DFT results

Rh(CH₂CHCH₂)₃ + H → Rh(CH₂CHCH₂)₂ + CH₃CHCH₂ reaction with all species adsorbed on Rh(111); harmonic transition-state theory on optB88-vdW//rev-vdW-DF2 (remark: the same calculation in rev-vdW-DF2 missed its lab check on barriers; only an estimate, as no saddle converged); log₁₀(k1/s⁻¹), forward step, per site with θ = 1 for each adsorbed reactant, T = 200 °C 8.5; log₁₀(k1/s⁻¹), forward step, per site with θ = 1 for each adsorbed reactant, T = 300 °C 9.2; log₁₀(k1/s⁻¹), forward step, per site with θ = 1 for each adsorbed reactant, T = 400 °C 9.7; log10 of the reverse reaction rate per site in s⁻¹ at unit coverages and 300 °C -9.8
reaction TiCp2* → Ti(cyclo[CCHCHCHCH])(Cp)* + H* on Si-terminated C54-TiSi2(111); harmonic transition-state theory on optB88-vdW//rev-vdW-DF2 (remark: the same calculation in rev-vdW-DF2 missed its lab check on barriers); log10 kf(200 °C) in s⁻¹ 7.0; log10 kf(300 °C) in s⁻¹ 7.8; log10 kf(400 °C) in s⁻¹ 8.4; log10 of the reverse reaction rate per site in s⁻¹ at unit coverages and 300 °C 3.5
MoCl₄ + B → MoCl₃ + BCl reaction with all species adsorbed on Mo(321); harmonic transition-state theory on rev-vdW-DF2 (remark: this method missed its lab check on barriers; a lower path, on which other bonds change too, may exist; a reactant or product has no intact minimum); log₁₀(k1/s⁻¹), forward step, per site with θ = 1 for each adsorbed reactant, T = 200 °C 1.4; log₁₀(k1/s⁻¹), forward step, per site with θ = 1 for each adsorbed reactant, T = 300 °C 3.2; log₁₀(k1/s⁻¹), forward step, per site with θ = 1 for each adsorbed reactant, T = 400 °C 4.6
NiF₂* ⟶ NiF* + F* at the Ni-terminated (100) facet of δ-phase Ni₂Si (lattice constants b < a < c); harmonic transition-state theory on optB88-vdW//rev-vdW-DF2 (remark: the same calculation in rev-vdW-DF2 missed its lab check on barriers; a pose with a barely broken bond is lower; no saddle, as the path falls straight to the products); log10 kf(200 °C) in s⁻¹ 12.6; log10 kf(300 °C) in s⁻¹ 12.6; log10 kf(400 °C) in s⁻¹ 12.6